{"formula": "otherwise adsorbate-free Si(001)(2×1)", "case": "band of the bend of GeH bonded to three Si (2 modes per cell) at the reacting site before the step H* + H* → H2(g) (at neighbouring atoms of two dimers in one row (Si-H and Ge-H)), lateral cell size 2.4 nm²", "xc": "r2SCAN+rVV10", "ω_harm (intensity-weighted mean) [cm⁻¹]": 563, "ω_harm (D in place of H) [cm⁻¹]": 401}
{"formula": "amorphous SiO2 slab bearing 4.1 OH per square nanometer of surface", "case": "band of the symmetric C-H stretch of CH3 bonded to N (2 modes per cell) at the reacting site after the step O-H* + SiMe3(NMe2) → O-SiMe2(NMe2)* + CH4, lateral cell size 1.5 nm²", "xc": "PBEsol", "remark": "such values missed their lab check in r2SCAN+rVV10; one small patch, and a learned potential made the glass; the product may have lower forms", "ω_harm (intensity-weighted mean) [cm⁻¹]": 2930}